Calculated properties

formula & space group & method & incompressibility [GPa] \\
\hline
ordered Cd0.125Zn0.875Se & #216 & r2SCAN+rVV10 & 66 \\
Ti16Fe15Bi & #225 & r2SCAN & 112 \\
CaGdAl4 & #216 & r2SCAN & 71 \\
ScHfAlSi2 & #44 & r2SCAN & 128 \\
La7Ta3W4O30 & #146 & r2SCAN+rVV10 & 123 \\
LiIr3 & #44 & r2SCAN & 267 \\
Rb2Pb2Se3 & #14 & r2SCAN+rVV10 & 20 \\
AgSc8In7F48 & #148 & r2SCAN & 14 \\
MgHg2S3 & #44 & r2SCAN+rVV10 & 61 \\
Pd2CuSn & #51 & r2SCAN & 154 \\
Ca2Mn2C2N & #12 & r2SCAN & 106 \\
IrBe4Al & #216 & r2SCAN+rVV10 & 194 \\
osmium disilicide & #64 & r2SCAN+rVV10 & 225 \\
Ba2SrWO6 & #12 & r2SCAN+rVV10 & 119 \\
Co2Pd & I4/mmm & r2SCAN & 189 \\
rhenium monosilicide & #198 & PBEsol & 269 \\